DFT results

Within optPBE-vdW, the neutral point defect Pd_Ga in tetragonal ZrPd5Ga (P4/mmm) (28-atom cell) is found to have a near-Fermi-level density of states (DOS, window half-width ≈ 0.4 eV) of 0.466 states/eV per atom.

Within r²SCAN+rVV10, Cd substituting for Mg in Ca2MgCu2 (P-3m1) (1 in 6) (remark: doubtful) is found to have a near-Fermi-level density of states (DOS, window half-width ≈ 0.4 eV) of 0.639 states/eV per atom.

Within DFT-LDA, a neutral Zn interstitial in ZnNi2Se4 (I41/amd) (28-atom cell) (remark: doubtful: a label or description may not fit the structure that was computed) is found to have a near-Fermi-level density of states (DOS, window half-width ≈ 0.4 eV) of 0.627 states/eV per atom.

Within HSEsol, a neutral Mg-on-Sn antisite (5-fold site) in Sr2Mg4Sn3Bi (P-4m2) (30-atom cell) is found to have a near-Fermi-level density of states (DOS, window half-width ≈ 0.4 eV) of 0.247 states/eV per atom.

Within DFT (PBEsol), the point defect Mg_Ti in hexagonal TiGa6 (P63/mmc) (1 in 6) is found to have a near-Fermi-level density of states (DOS, window half-width ≈ 0.4 eV) of 0.372 states/eV per atom.

The neutral point defect V_Mg (next to 10 Mg and 2 Zn) in hexagonal Mg14ZnGa (P-6m2) (48-atom cell) was studied in HISS (remark: doubtful), where its near-Fermi-level density of states (DOS, window half-width ≈ 0.4 eV) equals 0.296 states/eV per atom.

Within hybrid DFT (HSE06), orthorhombic CoRhCu2Al4 (Cmm2) is found to have a near-Fermi-level density of states (DOS, window half-width ≈ 0.4 eV) of 0.084 states/eV per atom.

tetragonal Ti3Fe2Al (P4/mmm) was studied in vdW-DF-C09, where its near-Fermi-level density of states (DOS, window half-width ≈ 0.4 eV) equals 0.851 states/eV per atom.

The point defect P_N in trigonal Zr2TiMo3N6 (P312) (1 in 18) was studied in hybrid DFT (HSE06) (remark: doubtful: the cells may differ in a second way, such as a distortion that only some of them made, so their differences needn't come from the stated change), where its near-Fermi-level density of states (DOS, window half-width ≈ 0.4 eV) equals 0.198 states/eV per atom.

The neutral point defect V_Ga (12-fold site) in tetragonal ErCoGa5 (P4/mmm) (28-atom cell) was studied in HSE03, where its near-Fermi-level density of states (DOS, window half-width ≈ 0.4 eV) equals 0.299 states/eV per atom, its spin polarisation of the electronic states near the Fermi level equals -9.91 %, its M_tot per cell equals 12.72 Bohr magnetons and its largest single-site spin moment (m_max) equals 3.029 Bohr magnetons.

The point defect Ga_B in tetragonal Mg2CrRh5B2 (P4/mbm) (1 in 8) was studied in DFT (PBEsol) (remark: not the ground state), where its near-Fermi-level density of states (DOS, window half-width ≈ 0.4 eV) equals 0.530 states/eV per atom, its spin polarisation of the electronic states near the Fermi level equals 48.04 %, its M_tot per cell equals 7.097 Bohr magnetons and its largest single-site spin moment (m_max) equals 1.974 Bohr magnetons.

Within r²SCAN+SOC, the point defect Bi_W (site 1 of 3) in monoclinic Ta3W3Mo (Cm) (1 in 12) is found to have a near-Fermi-level density of states (DOS, window half-width ≈ 0.4 eV) of 0.638 states/eV per atom.

Within DFT (PBEsol), the neutral point defect V_Mo in orthorhombic MoIr2Al8 (Immm) (44-atom cell) is found to have a near-Fermi-level density of states (DOS, window half-width ≈ 0.4 eV) of 0.233 states/eV per atom.

The neutral point defect V_Sb in cubic RhZnSb (F-43m) (24-atom cell) was studied in optB88-vdW, where its near-Fermi-level density of states (DOS, window half-width ≈ 0.4 eV) equals 0.534 states/eV per atom.

The point defect Cu_Mn in tetragonal Hf2MnB2 (P4/mbm) (1 in 6) was studied in DFT (PBEsol), where its near-Fermi-level density of states (DOS, window half-width ≈ 0.4 eV) equals 0.461 states/eV per atom.

Within mBEEF, trigonal CrHfAs2 (P-3m1) is found to have a near-Fermi-level density of states (DOS, window half-width ≈ 0.4 eV) of 0.415 states/eV per atom and a largest single-site spin moment (m_max) of 3.275 Bohr magnetons.

TiWRh3Co3 (P-4m2) was studied in DFT (r2SCAN), where its near-Fermi-level density of states (DOS, window half-width ≈ 0.4 eV) equals 0.728 states/eV per atom.

Vanadium replacing Zr in monoclinic HfZrO (P21/c) (1 in 8) was studied in r²SCAN+SOC, where its near-Fermi-level density of states (DOS, window half-width ≈ 0.4 eV) equals 0.377 states/eV per atom.

Within DFT-LDA, Ca2CuGa3Al4 (P-4m2) is found to have a near-Fermi-level density of states (DOS, window half-width ≈ 0.4 eV) of 0.279 states/eV per atom.

Mn substituting for Cu (site 1 of 2) in ZrCu6Ga6 (Immm) (8.33% Mn) was studied in DFT (PBEsol), where its near-Fermi-level density of states (DOS, window half-width ≈ 0.4 eV) equals 0.336 states/eV per atom, its spin polarisation of the electronic states near the Fermi level equals -9.36 %, its M_tot per cell equals 2.987 Bohr magnetons and its largest single-site spin moment (m_max) equals 2.680 Bohr magnetons.

Within vdW-DF-cx, the neutral point defect Pt_Al in tetragonal MgPt6Al (P4/mmm) (32-atom cell) is found to have a near-Fermi-level density of states (DOS, window half-width ≈ 0.4 eV) of 0.810 states/eV per atom.

Within MS-B86bl, Ta substituting for Nb in NbW2Mo (Fm-3m) (12.5% Ta) is found to have a near-Fermi-level density of states (DOS, window half-width ≈ 0.4 eV) of 0.464 states/eV per atom.

The point defect Mo_Pd in B2 PdCu (Pm-3m) (1 in 16) was studied in DFT (PBEsol), where its near-Fermi-level density of states (DOS, window half-width ≈ 0.4 eV) equals 0.707 states/eV per atom and its spin polarisation of the electronic states near the Fermi level equals 0.81 %.

Within DFT (r2SCAN), monoclinic Ni2Cu4SnSb7 (Pm) is found to have a near-Fermi-level density of states (DOS, window half-width ≈ 0.4 eV) of 0.411 states/eV per atom.

tetragonal Y4ScSe4 (I4/m) was studied in DFT (PBEsol), where its near-Fermi-level density of states (DOS, window half-width ≈ 0.4 eV) equals 0.617 states/eV per atom.

The neutral point defect Sn_Se (site 2 of 3) in trigonal TaSn4S7Se3 (P3m1) (45-atom cell) was studied in r²SCAN+D3(BJ), where its near-Fermi-level density of states (DOS, window half-width ≈ 0.4 eV) equals 0.220 states/eV per atom.

Within DFT-LDA, Ag substituting for Mg (next to 8 Mg and 6 Zn) in Mg4Zn3 (R-3) (1 in 16) is found to have a near-Fermi-level density of states (DOS, window half-width ≈ 0.4 eV) of 0.296 states/eV per atom.

The point defect Fe_In in Cu3Au-type Pt3In (1 in 8) was studied in r²SCAN+rVV10, where its near-Fermi-level density of states (DOS, window half-width ≈ 0.4 eV) equals 0.642 states/eV per atom, its spin polarisation of the electronic states near the Fermi level equals 1.26 % and its largest single-site spin moment (m_max) equals 3.657 Bohr magnetons.

Within r²SCAN+SOC, orthorhombic Ba5Ga2Sb (Fmmm) is found to have a near-Fermi-level density of states (DOS, window half-width ≈ 0.4 eV) of 0.859 states/eV per atom.

Within r²SCAN-L, monoclinic Fr2AlSb2 (C2/c) is found to have a near-Fermi-level density of states (DOS, window half-width ≈ 0.4 eV) of 0.819 states/eV per atom.

Within DFT (r2SCAN), tetragonal Mg4NbPd5 (P4/mmm) is found to have a near-Fermi-level density of states (DOS, window half-width ≈ 0.4 eV) of 0.393 states/eV per atom.

Within DFT (r2SCAN), orthorhombic HfTi4W (Cmmm) is found to have a near-Fermi-level density of states (DOS, window half-width ≈ 0.4 eV) of 1.273 states/eV per atom and a mixing energy relative to Ti5W and Hf5W in the Cmmm structure of 3.700 meV atom⁻¹.